Calculated properties

orthorhombic AuScBaS3 (space group Cmcm)
functional: DFT (r2SCAN)
theoretical largest eigenvalue gap in the neighborhood of the Fermi level: 1.649 eV
theoretical energy of the lowest unoccupied state relative to the highest occupied state: 1.649 eV